Simulation summary

Within HSE06 hybrid DFT, Cs₃AuSn₄ (space group R3m, No. 160) is found to have a calculated band gap E_g of 1.4 eV.

Within DFT (PBE), beta-magnesium diphosphate (space group C2/m, No. 12) is found to have a calculated band gap E_g of 5.3 eV.

Y₂Co₂ZnSi₃ (space group Amm2, No. 38) was studied in r2SCAN meta-GGA, where its formation enthalpy equals -0.7 eV atom⁻¹.

Within HSE06 hybrid DFT, Ni3IrO6 (space group R3) is found to have an E_g^HSE06 of 0.80 eV.